Calculated properties

amorphous InGaZnO4 of low density (5.53 g/cm³), O atom (bonded to 3 In and 1 Zn; 3.24 Å from the defect) at interstitial H (charge +1; as a hydroxyl; nearest metals Zn at 2.4 Å, Zn at 2.5 Å, Zn at 2.7 Å, In at 3.1 Å and Ga at 3.4 Å) / DFT (r2SCAN) (remark: such values missed their lab check; a learned potential made the glass; includes a lasting rearrangement of the glass) / nuclear quadrupole coupling constant C_Q of ¹⁷O: -3.04 MHz / η$_{Q}$: 0.69